NaZrS2(11-20) surface in R-3m, t_film = 5.4 Å by TM (remark: doubtful: it includes the strain energy of another functional's geometry) → surface energy per unit area 0.90 J/m^2
ZrTi3Zn8 in P3m1, neutral Ti vacancy (next to 1 Ti, 12 Zn and 3 Zr), 36-atom cell, chemical potentials of the pure elements by HSE06 (remark: doubtful: it includes the strain energy of another functional's geometry) → formation energy E_f 2.47 eV
MgZn5SSe5 in Pm, neutral Se vacancy (site 2 of 5), 24-atom cell, chemical potentials of the pure elements by PET-OMat-S+D3(BJ) (machine-learned potential) → formation energy E_f 3.71 eV
CdBi2 in I4122, In substituting for Cd, 1 in 8 by PET-OMat-S (machine-learned potential) → substitutional energy -0.07 eV
BaTi4O6 in P4/mmm, substitutional Bi impurity at the Ti site (4-fold site), site fraction 1/12 by HSE06 → density of states within about 0.4 eV of the Fermi energy 0.207 states/eV per atom
K3Na3Bi2 in P3m1 by PET-OMat-S (machine-learned potential) → Voigt–Reuss–Hill shear modulus 7.22 GPa, Hill-averaged Young's modulus 18.17 GPa, c11 25.64 GPa, c12 8.44 GPa, c13 5.88 GPa, c33 22.11 GPa
Ag3Cu in P4/nmm by AM05 → density of states within about 0.4 eV of the Fermi energy 0.291 states/eV per atom
BaCuGa2 in Cmcm by r2SCAN → incompressibility 52 GPa
Bi3Se3O(0001) surface in P63/m, t_film = 15.1 Å by PBEsol → density of states within about 0.2 eV of the Fermi energy 0.453 states/eV per atom
Cu2HgSiS3Se(010) surface in Cm, t_film = 11.6 Å by MS0 (remark: doubtful: it includes the strain energy of another functional's geometry) → surface energy per unit area 0.39 J/m^2
Ba2ZnO3 in C2/c, substitutional As impurity at the O site (site 1 of 4), site fraction 1/12 by DSH → computed HOMO-LUMO gap 0.000 eV
Zr2NiSi2 in C2/m, substitutional In impurity at the Si site (4-fold site), site fraction 1/12 by PBEsol (remark: doubtful: the average over energy may be far from the value at the Fermi level itself, and can even change the other way) → density of states within about 0.4 eV of the Fermi energy 0.553 states/eV per atom